Computed values

| Compound | Space group | Case | Theory | Result |
|---|---|---|---|---|
| Li4AsH | I41/a | - | PW91 | directionally averaged hole effective mass (harmonic mean) 0.951 m0 |
| Sn2GeSi | Pmm2 | - | PBE+D3(BJ) | average volume per atom 28.0 Å³/atom |
| Ni2GeSi | Pmn21 | +1.2% uniaxial deformation along [001] | DFT-PBE | electronic density of states near the Fermi level (within about 0.2 eV) 0.291 states/eV per atom; energy difference ΔE with respect to the unstrained lattice 0.840 meV atom⁻¹; uniaxial tensile stress (negative in compression) 1.674 GPa |
| WMoS2Te2 | P3m1 | biaxially strained by +1.5% in the (0001) plane | r2SCAN+rVV10 | calculated minimum direct band gap 1.272 eV |
| RuPd2NiGe2 | P-4m2 | biaxially strained by +1% in the (001) plane | DFT-PBEsol | lattice parameter along the a axis 3.671 Å; unit-cell edge length c 6.343 Å; ρ 10.06 g/cm³; mean nearest-neighbour distance 2.422 Å; minimum first-shell distance around Ru 2.419 Å; longest Ru bond length in the first coordination shell 2.596 Å |
| MoReS3Se | Pmm2 | -1.6% uniaxial deformation along [010] | rev-vdW-DF2 | longest Mo bond length in the first coordination shell 2.542 Å; ⟨ε_⊥⟩ 0.199 % |
| Ga3AlPSb3 | Cm | - | DFT-PBE | lattice parameter along the a axis 14.14 Å; cell parameter along the b axis 4.278 Å; unit-cell edge length c 7.393 Å; ρ 4.769 g/cm³; mean nearest-neighbour distance 2.539 Å; conventional-cell β 100.0 degrees |
| Sn2GeSiO8 | Pmmm | - | DFT-PBEsol | m_e* 0.22 m0 |
| TaIrCo2 | P4/mmm | applied [110]–[001] shear of +1.12% | DFT-PBE | mean nearest-neighbour distance 2.633 Å; minimum first-shell distance around Ta 2.633 Å; longest Ta bond length in the first coordination shell 2.661 Å |
| ZrTi4N5 | Immm | at 6 GPa | AM05 | average volume per atom 9.7 Å³/atom |
| Hf2TiN3 | Immm | biaxially strained by +1.6% in the (001) plane | DFT-r2SCAN | electronic density of states near the Fermi level (within about 0.2 eV) 0.389 states/eV per atom |
| ZrTiO4 | Cmmm | -0.5% biaxial strain in the (001) plane | PET-OMAD-S+D3(BJ) (machine-learned potential) | average volume per atom 11.3 Å³/atom |
| BaCaF4 | R-3m | +0.75% biaxial strain in the (11-20) plane | HSE06@PBE | calculated E_g 8.60 eV |
| cubic aluminium phosphide | - | - | PET-OMat-S (machine-learned potential) | average volume per atom 20.9 Å³/atom |
| Ga3AsSb2 | Imm2 | +3.6% shear strain between [010] and [001] | DFT-r2SCAN | energy difference ΔE with respect to the unstrained lattice 5.126 meV atom⁻¹; τ 1.707 GPa |
| SnC | P63mc | started as P63mc (form 2) | HSE06+D3(BJ) | calculated E_g 1.48 eV |